DFT results

Task: estimate the PET-OMat-S (machine-learned potential) result for a neutral Si vacancy (site 4 of 9) in Ge7Si9 (space group Cm) (48-atom cell, Ge-rich).
Answer: defect formation energy 3.5 eV

Task: estimate the GGA-PBEsol result for Gd_Cu× in quadruple perovskite GdMn₄Cu₃O₁₂ (40-atom supercell, elemental reference states).
Answer: defect formation energy -5.5 eV

Task: estimate the rVV10 result for Ga_Sb× in InGaPSb (space group I2₁2₁2₁) (32-atom supercell, elemental reference states) (remark: doubtful: it includes the strain energy of another functional's geometry).
Answer: defect formation energy 0.9 eV

Task: estimate the BEEF-vdW result for Sb_Al× in Al₂BiSbO₈ (space group Cmmm) (24-atom supercell, elemental reference states).
Answer: defect formation energy 4.6 eV

Task: estimate the GGA-PBEsol result for a neutral Ga vacancy in IrZnGa (space group P-62m) (27-atom cell, from the pure elements) (remark: doubtful).
Answer: defect formation energy 2.0 eV

Task: estimate the PET-OMAD-S (machine-learned potential) result for a neutral Ba interstitial in Ba2PdAu6Si (space group R-3m) (30-atom cell, from the pure elements).
Answer: defect formation energy 0.1 eV

Task: estimate the LDA result for V_Zn× in Mg₂ScZn (space group F-43m) (32-atom supercell, elemental reference states) (remark: doubtful).
Answer: defect formation energy 1.8 eV

Q: What does r²SCAN give for Znᵢ× in Cd₃ZnSe₄ (space group P-43m) (32-atom supercell, elemental reference states)?
A: The defect formation energy is 2.1 eV.

Task: estimate the GGA-PBEsol result for V_Si× in Cs₂SiS₃ (space group C2/m) (36-atom supercell, elemental reference states).
Answer: defect formation energy 4.2 eV

Q: What does GGA-PBEsol give for V_Ti× in Ti₂RuPt₅ (space group Pbam) (32-atom supercell, elemental reference states)?
A: The defect formation energy is 4.2 eV.

Q: What does GGA-PBEsol give for Fe_Ta× in TaFeB₄ (space group P6/mmm) (24-atom supercell, elemental reference states)?
A: The defect formation energy is 2.9 eV.

Q: What does r2SCAN+rVV10 give for Al_Se× (site 3 of 8) in InGa₂AlSe₄ (space group P3m1) (48-atom supercell, elemental reference states) (remark: doubtful: it includes the strain energy of another functional's geometry)?
A: The defect formation energy is 3.7 eV.

Task: estimate the SevenNet-0 (machine-learned potential) result for Al_Mg× in MgAl₂Se₄ (space group P-42m) (28-atom supercell, elemental reference states).
Answer: defect formation energy 0.6 eV

Q: What does GGA-PBEsol give for In_Al× (3-fold site) in In₄Al₂N₅As (space group Cm) (36-atom supercell, elemental reference states)?
A: The defect formation energy is 2.2 eV.

Task: estimate the r²SCAN result for Bᵢ× in Mg₃Pt₃In₂ (space group P6₃/mcm) (32-atom supercell, elemental reference states).
Answer: defect formation energy 0.8 eV

Q: What does GGA-PBEsol give for V_Zr× (next to 3 C and 3 N) in Zr₃NbC₂N₂ (space group P-6m2) (32-atom supercell, elemental reference states)?
A: The defect formation energy is 6.0 eV.